First-principles data

Formula & Space group & Case & Method & Result & measured \\
\hline
SnCd$_2$O$_4$ & Pbam & neutral Cd$_{\mathrm{i}}$, 28-atom cell & r2SCAN & maximum host-atom displacement 0.336 Å & - \\
CoPS & Pmn2$_1$ & neutral V$_{\mathrm{P}}$, 24-atom cell & PBEsol+DMFT & largest lasting magnetic moment of any d shell in the paramagnetic regime 0.250 μB; largest instantaneous d-electron local moment 1.349 μB & - \\
MoVC (11$\bar{2}$0) surface & P3m1 & 5.9 Å film & HSE06 & calculated E$_g$ 0.00 eV & bulk MoVC (hexagonal): band gap 0 eV (a metal, no gap) \\
HfSrO$_3$ & Cmcm & Sc$_{\mathrm{Sr}}$ (8-fold site), 1 in 8 & HSE06 & calculated largest eigenvalue gap in the neighborhood of the Fermi level 4.468 eV; calculated highest occupied to lowest unoccupied eigenvalue gap 1.048 eV; total magnetic moment per cell 1 μB; maximum atom-resolved spin moment 0.740 μB & undoped HfSrO3 (cubic perovskite, Pm-3m): band gap 6.1 eV \\